Formula  Space group  Functional  Remark  Result
KFeCoAs$_2$  I$\bar{4}$m2  r2SCAN meta-GGA  -  maximum local magnetic moment 2.65 μB; J$_s$ 0.00 T; modulus of the electron spin polarization P(E$_F$) 0.0 %
Mn$_3$Al$_2$Si$_3$O$_{12}$ garnet  -  r²SCAN+U  -  maximum local magnetic moment 4.36 μB; J$_s$ 0.00 T; energetic preference for ferromagnetism over the lowest-lying alternative ordering -3 meV per magnetic atom
MnNbBr6  P312  r²SCAN+U+rVV10  -  maximum local magnetic moment 4.52 μB; J$_s$ 0.00 T
CaMoF$_6$  Fm$\bar{3}$m  r2SCAN meta-GGA  -  maximum local magnetic moment 1.08 μB; J$_s$ 0.00 T; energetic preference for ferromagnetism over the lowest-lying alternative ordering -2 meV per magnetic atom
antiperovskite MgNi$_3$C  -  r2SCAN meta-GGA  the magnetic order is undecided  maximum local magnetic moment 0.16 μB; J$_s$ 0.12 T; modulus of the electron spin polarization P(E$_F$) 65 %; energetic preference for ferromagnetism over the lowest-lying alternative ordering 1 meV per magnetic atom
Gd3OsC4  Immm  r2SCAN meta-GGA  -  maximum local magnetic moment 7.00 μB; J$_s$ 2.17 T; modulus of the electron spin polarization P(E$_F$) 2 %; energetic preference for ferromagnetism over the lowest-lying alternative ordering 8 meV per magnetic atom
SrMn$_2$Bi$_2$  P$\bar{3}$m1  r2SCAN meta-GGA  -  maximum local magnetic moment 4.35 μB; J$_s$ 0.00 T; energetic preference for ferromagnetism over the lowest-lying alternative ordering -194.3 meV per magnetic atom
CuTcF$_6$  P$\bar{1}$  r2SCAN meta-GGA  -  maximum local magnetic moment 1.65 μB; J$_s$ 0.00 T; energetic preference for ferromagnetism over the lowest-lying alternative ordering -52 meV per magnetic atom